Computed values

orthorhombic Ru2Ni3AlSi4 (space group Cmmm, #65) | PBEsol | V/N: 11.7 Å³ per atom
(100) tetragonal Nb4W5 surface (space group I4/mmm, #139), 19.2 Å film | PBEsol | E_surf: 3.89 J/m^2
Cs2CdNiF6 (space group Fm-3m) | B1WC (remark: not the ground state) | V/N: 15.7 Å³ per atom
Hf3Si2 (space group P4/mbm), Ir substituting for Si, 1 in 12 | HISS | density of states within about 0.4 eV of the Fermi energy: 0.480 states/eV per atom
(110) orthorhombic AgCuAu2Sn2 surface (space group Cmme, #67), 5.3 Å film | r2SCAN | density of states within about 0.2 eV of the Fermi energy: 0.380 states/eV per atom
orthorhombic Sr4RuFeO8 (space group Cmmm, #65), H_i×, 28-atom cell, from the pure elements | LDA (remark: doubtful: it includes the strain energy of another functional's geometry) | E_form: -0.83 eV
hexagonal Ti3In3Al2 (space group P-62m, #189) | PBEsol | density of states within about 0.2 eV of the Fermi energy: 0.875 states/eV per atom | VRH shear modulus G: 66.76 GPa | isotropic Young's modulus in the Voigt–Reuss–Hill (VRH) scheme: 163.9 GPa | C11: 165.0 GPa | C12: 58.70 GPa | C13: 69.20 GPa
(100) tetragonal BaAu3Ge surface (space group I4mm, #107), 9.5 Å film | r2SCAN | average distance from each atom to its closest neighbor: 2.700 angstrom | slab thickness d between the centres of the outermost atoms: 7.590 angstrom | shortest interatomic distance: 2.508 angstrom
trigonal SrCaCu2P2 (space group P-3m1, #164) | HSE06 (remark: doubtful) | calculated smallest direct gap: 1.152 eV
(110) tetragonal MnFe8 surface (space group I4/mmm, #139), 11.8 Å film | SOGGA | density of states within about 0.2 eV of the Fermi energy: 1.145 states/eV per atom | spin polarization near the Fermi level: 28.71 % | largest on-site spin moment: 2.402 μB
(100) tetragonal BaCa surface (space group P4/nmm, #129), 14.0 Å film | HSE06 | density of states within about 0.2 eV of the Fermi energy: 0.947 states/eV per atom
Hf4TiN5 (space group I4/m), (100) surface, 10.6 Å film | r2SCAN | average distance from each atom to its closest neighbor: 2.151 angstrom | slab thickness d between the centres of the outermost atoms: 9.995 angstrom | shortest interatomic distance: 2.062 angstrom
Sc3RhCo2Ge3 (space group Amm2), (010) surface, 11.0 Å film | r2SCAN | E_vac − EF: 3.68 eV
Nb5Ni, (010) slab, about 13 Å thick ({110} on the underlying cubic axes), with Ti for the outermost Nb | HSE06 | calculated band gap: 0.00 eV
(100) tetragonal Nb5W2 surface (space group I4/mmm, #139), 4.8 Å film | r2SCAN | E_vac − EF: 3.55 eV
Ca2Ni (space group Cmcm), (001) surface, 7.9 Å film | HSE06 | calculated band gap: 0.00 eV